Simulation summary

orthorhombic CSi2 (space group Imma), (110) facet, 6.4 Å thick; non-SCC DFTB (tight binding); surface energy 0.81 J/m²
zincblende cadmium(II) telluride, (110) facet, 4.7 Å thick; GGA-PBE; surface energy 0.16 J/m²